First-principles data

According to ωB97M-V/SMD//B3LYP-D4, the aqueous cleavage of the Si-F bond of SiH(SiH3)2-F (a cluster model of silicon after a halogen's etch) by water (helped by HF) (3 further explicit waters, etchant at 1 mol/L, direct path with no adduct) (remark: this method missed its lab check) has a ΔG(separated reactants → reactant complex) at 25 °C of 26.7 kJ/mol, a G_rel of the TS (Si–O formation + Si–F scission + 5 H transfers, 25 °C, zero at isolated reactants) of 67.2 kJ/mol and a Gibbs free energy of the product complex relative to the separated reactants at 25 °C of 49.7 kJ/mol.
At the harmonic transition-state theory on optB88-vdW//rev-vdW-DF2 level, C2H5* → C2H4* + H* on N/Ti-terminated TiN(100) (remark: the same calculation in rev-vdW-DF2 missed its lab check on barriers) shows a log₁₀ of the forward rate constant k_f (s⁻¹) at 200 °C of 1.5, a log₁₀ of the forward rate constant k_f (s⁻¹) at 300 °C of 3.6, a log₁₀ of the forward rate constant k_f (s⁻¹) at 400 °C of 5.0 and a 300 °C reverse rate constant per site at unit coverages, log10(k/s⁻¹) of 9.4.
According to HSE06 on r²SCAN+rVV10 geometries, nonpolar orthorhombic Pbcn Hf0.5Zr0.5O2 co-doped with 6.25% Ga on the cation sublattice and 3.12% F on the anion sublattice (no applied stress, one SQS realization with cell contents Hf15Zr15Ga2O62F2) (remark: not checked against measurements) has a calculated band gap (counting any defect levels) of 6.1 eV.
According to PBE0-D3(BJ)//ωB97X-D3(BJ), the gas-phase ion-pair formation e⁻ + AsH(tBu) → As(tBu)⁺ (rearranged) + H⁻ + e⁻ (remark: not checked against measurements) has a thermodynamic threshold energy at 0 K of 9.99 eV.
According to r²SCAN-D4//ωB97X-D3(BJ), the gas-phase ligand-exchange reaction TaI5 + Si2H6 → TaHI4 + SiH3SiH2I (remark: not checked against measurements) has a H(TS) − H(separated reactants) at 298 K on the singlet (S = 0) surface of 64.9 kJ/mol.
At the r²SCAN-D4/SMD//B3LYP-D4 level, the aqueous oxidation of the Ge-Ge bond of GeH2(GeH3)-GeH3 (a cluster model of germanium) by peracetic acid (3 further explicit waters, etchant at 1 mol/L, one-step oxidation) (remark: this method missed its lab check) shows a ΔG(separated reactants → reactant complex) at 25 °C of 22.4 kJ/mol, a Gibbs energy of the transition state relative to the separated reactants (2 Ge-O bonds form, Ge-Ge breaks and O-O breaks, 25 °C) of 98.1 kJ/mol and a Gibbs free energy of the product complex relative to the separated reactants at 25 °C of -320.5 kJ/mol.
At the LDA level, the anatase polymorph of TiO2 with 1 O-site vacancy and substitution of 2 Ti by B per 8 formula units (minimum-energy configuration among those examined, symmetry P1, at zero applied stress, ideal anatase axes ordered a ≤ b) (remark: not checked against measurements; the anatase cell is probably only metastable; includes local shifts around the defects) shows a mean Ti polar displacement ⟨u_a⟩ of 0.064 Å, a mean polar displacement Δ_Ti along b of 0.025 Å, an average c-axis polar displacement of titanium atoms of 0.103 Å and an ionic contribution to the polarization based on formal charges of 31.5 μC/cm2.
At the r²SCAN+rVV10 level, the reaction Al* + 3 F* + 2 SiI4(g) → Al vacancy + AlFI2(g) + 2 SiFI3(g) at a top Al atom (originally bonded to 3 O and 3 F) on (0001) surface of fluorinated α-Al2O3, 15.3 F atoms/nm² (1.37 nm^2 surface supercell) (remark: this method missed its lab check on which materials etch) shows a ΔE_overall per atom removed of 4.36 eV.
According to r²SCAN-D4/SMD//B3LYP-D4, the aq. reaction producing P(O)(OH)2(OSiH3) + SiH4 from H3PO4 + Si2H6 (undissociated species, c = 1 mol/L, pure H2O as implicit solvent only) (remark: checked against only a few measurements) has a free energy of reaction ΔG_r (T = 25 °C) of -70.9 kJ/mol.
According to PBE0-D3(BJ)//ωB97X-D3(BJ), gas-phase dissociative attachment (e + Ni(N2) → N2 + Ni⁻) (remark: not checked against measurements) has a thermodynamic threshold energy at 0 K of -0.71 eV.
At the r²SCAN-D4/SMD//B3LYP-D4 level, Ge–Ge scission by HF in aqueous media (germanium modeled as the GeH(GeH3)2–GeH3 cluster) (3 additional explicit water molecules, 1 M etchant, direct pathway without adduct formation) (remark: this method missed its lab check; the change with temperature is unreliable; ωB97M-V's barriers for Ge and SiGe are far above those from measured etch rates) shows a lg(k/s⁻¹) per bond from Eyring theory at 80 °C and c(etchant) = 1 mol/L of -12.4.
At the RPBE on rescaled rev-vdW-DF2 geometries level, interstitial H in the subsurface of Al-terminated Al3Ta(110) (most stable subsurface site within 2.15 Å of the surface, 1.4 H per nm²) (remark: the same calculation in rev-vdW-DF2 missed its lab check on pure metals) shows a H solution energy relative to half a gas-phase H2 molecule (negative if exothermic) of 0.61 eV and a ΔE vs. H(ads) of 0.46 eV.
According to RPBE//rev-vdW-DF2, H2O2* on Cu(111) (remark: the same calculation in rev-vdW-DF2 missed its lab check) has an E_ad (negative = bound) of 0.07 eV and a ΔE_form (ref. H2O(g) and H2(g)) of 3.56 eV.
At the PBE0-D3(BJ)//ωB97X-D3(BJ) level, the gas-phase dissociation Mo(PhEt)(CO)2 → Mo(PhEt)(CO) + CO (PhEt: ethylbenzene) (remark: not checked against measurements) shows a 0 K bond dissociation energy of 2.24 eV.
At the HSE06 level, a cerium-on-zirconium substitution (Ce(Zr)) in monoclinic zirconium oxide (remark: not checked against measurements) shows an E_ZPL (hole capture, initial charge -1) of 3.57 eV, a structural relaxation energy after a defect of charge -1 captures a hole of 1.02 eV, an average phonon energy for hole capture in charge state -1 of 76 meV, a lower bound on the Huang–Rhys factor S for hole capture in charge state -1 of 13.3, a classical nonradiative hole-trapping barrier (defect charge -1 before capture) of 1.61 eV and an emission maximum assuming radiative hole capture by a center of charge -1 of 2.56 eV.
At the r²SCAN molecular dynamics level, one impact of a neutral 5 eV H atom on non-crystalline SiO2 having 1.4 free OH groups per nm² of surface (incident along the normal, aimed at a point 0.1 Å from the highest Si atom, on a line that passes 1.28 Å from O at the top and 1.96 Å from H 0.1 Å above the top, slab at 0 K, depths below the host's highest atom, negative above it) (remark: one trajectory, not a mean; a learned potential made the glass) shows an E_k(projectile) at t = 0.3 fs of 5.02 eV, an E_k(projectile) at t = 2.3 fs of 4.98 eV, an E_k(projectile) at t = 4.4 fs of 4.72 eV, an E_k(projectile) at t = 6.6 fs of 3.75 eV, an E_k(projectile) at t = 9.4 fs of 0.42 eV and an E_k(projectile) at t = 10.3 fs of 1.42 eV.
At the scalar-relativistic r²SCAN level, an isolated neutral Na–Kr atom pair (lowest-energy electronic state found) shows an energy difference ΔE between the second-lowest and lowest electronic configurations found at a separation of 0.9 Å of 0.95 eV.
At the HSE06 level, an interstitial platinum atom (Pt(i)) in cubic yttrium(III) oxide [Ia-3] (remark: a further charge may be stable; a lower state may be missing; a charge may not be stable; the carriers may be the host's own; this method missed its lab check) shows a lowest stable charge state q of -3 e.
According to r²SCAN-D4/SMD//B3LYP-D4, Ga–As bond scission in Ga(OH)2(H2O)-AsH2, a molecular model of GaAs, via acidic hydrolysis with H3O⁺ in water (1 further explicit water, etchant at 1 mol/L, hydrolysis) (remark: this method missed its lab check; includes the metal's uptake of water; the metal may hold too few waters; with so few waters the separated reactants lie too high, so the etchant seems too reactive) has a ΔG(separated reactants → reactant complex) at 25 °C of -23.0 kJ/mol, a Gibbs free energy change from the isolated reactants to the first transition state, which involves hydrogen transfer, at 25 °C of 38.0 kJ/mol, a ΔG of INT relative to isolated reactants at 25 °C (bond uncleaved, no new non-water ligand on the metal) of -0.8 kJ/mol and a Gibbs free energy of the product complex relative to the separated reactants at 25 °C of 6.5 kJ/mol.
At the r²SCAN+rVV10 level, the reaction 1/2 H2(g) → H(surface) on MoS2 monolayer with an H adatom density of 11.5 nm⁻² (1.40 nm^2 surface supercell) (remark: not checked against measurements; a rebuilt layer, which a real surface needn't reach) shows an integral reaction energy at this coverage, averaged from zero coverage of 0.85 eV and an average reaction energy from 8.6 per nm² to this coverage of 0.72 eV.
At the r2SCAN level, In on Si's site near the interface of HfO2/SiO2 on Si0.75Ge0.25(001) strained to Si (3.0 Å into Si0.75Ge0.25 from interface 1 (top (001) face of Si0.75Ge0.25, in contact with SiO2)) (remark: one site in one model; shallow levels aren't counted) shows a stable charge state at the VBM of Si0.75Ge0.25 of 0.00 e and a favored charge state under n-type-limit conditions, E_F = E_C of Si0.75Ge0.25 of -1 e.
According to r²SCAN+rVV10, the band of the antisymmetric Mo-O stretch of O bonded to Mo (one mode per cell) at the reacting site after the step Si-H* + MoO2Cl2 → Si-MoO2Cl* + HCl on 4H-SiC(0001), with one H on each top Si atom (1.0 nm² cell) (remark: the product may have lower forms) has a d_avg of the bonds involved in the stretching mode of 1.680 Å and a Cartesian harmonic force constant k coupling the two atoms along their bond of 50.2 eV/Å².
According to ωB97M-V//ωB97X-D3(BJ), the gas-phase dissociative ionization e⁻ + Si(OMe)3(OEt) → Si(OMe)3⁺ + OEt + 2 e⁻ (remark: not checked against measurements; a structure keeps a stray imaginary mode) has a thermodynamic threshold energy at 0 K of 11.29 eV.
At the PBEsol ΔSCF on HSE06 geometries level, a Si atom (bonded to 4 Si at 2.35 Å; 8.5 Å into the Si0.75Ge0.25 from the interface) in a stack of SiO2-capped Si0.75Ge0.25(110) pseudomorphically strained to silicon (remark: atoms' shifts narrowly missed their lab check; one small model of the interface; the frozen core made Si's shifts 12% too large in test molecules) shows a Si 2p core-level shift with respect to the mean binding energy in the Si0.75Ge0.25 interior of -0.03 eV, an initial-state (IS) term of the Si 2p core-level shift (CLS) with the mean line inside the Si0.75Ge0.25 set to zero of -0.06 eV and a Si 2p binding-energy shift due to final-state effects (reference: average line inside the Si0.75Ge0.25) of 0.03 eV.